Calculated properties

## amorphous Al40O60, Se atom occupying an O site, mean over sites
hybrid DFT (HSE06) results
remark: this method missed its lab check; a learned potential made the glass
E_t − E_V, vertical transition +2 → +1: 4.59 eV
vertical CTL (+2 → +1) depth from the CBM: 0.87 eV
E_t − E_V, vertical transition +1 → 0: 3.36 eV
vertical CTL (+1 → 0) depth from the CBM: 2.10 eV
E_t − E_V, vertical transition 0 → +1: 0.28 eV
vertical CTL (0 → +1) depth from the CBM: 5.18 eV

## amorphous MgAl2O4, Sb on Al's site, mean over sites
hybrid DFT (HSE06) results
remark: this method missed its lab check; a learned potential made the glass
E_t − E_V, vertical transition +2 → +1: 4.63 eV
vertical CTL (+2 → +1) depth from the CBM: 0.58 eV
E_t − E_V, vertical transition +1 → +2: 0.46 eV
vertical CTL (+1 → +2) depth from the CBM: 4.72 eV
E_t − E_V, vertical transition +1 → 0: 3.69 eV
vertical CTL (+1 → 0) depth from the CBM: 1.48 eV